First-principles data

formula, space group, functional, result, experiment
calcium pyroborate (Ca2B2O5), "P2_1/c, monoclinic", r2SCAN + spin-orbit coupling, valence-band spin splitting 0.00 meV; valence-band linear Rashba/Dresselhaus spin-splitting coefficient 0.00 eV Å; conduction-electron spin splitting 0.00 meV; spin-splitting coefficient α_CB 0.00 eV Å, -
CoZrBr6, "C2/c, monoclinic", r2SCAN+U+rVV10 shifted to the HSE06 gap, static index of refraction (electronic only) 2.09; high-frequency dielectric constant 4.36; RI at 589 nm 2.18; zero-frequency electronic birefringence Δn(0) 0.053; birefringence at 589 nm 0.068; V-number 14, -
La3Cu, Cmcm, r2SCAN meta-GGA, atomic volume 30.6 Å3/atom, -
scheelite zirconium germanate, -, r2SCAN meta-GGA, linear pressure coefficient of E_g 23.6 meV/GPa; computed bandgap volume deformation potential α_V -5.31 eV; computed direct-gap volume deformation potential a_V -4.74 eV; modulus of hydrostatic compression 225 GPa, bulk modulus 238 GPa